1. La4Zn2Ga (R-3m, No. 166): PBEsol min. optical phonon freq. at Γ (imag. as negative) 38.55 1/cm
2. CClAs (I4mm): rVV10 (remark: without LO-TO splitting) highest phonon wavenumber at q = 0 (without LO–TO splitting) 1274 1/cm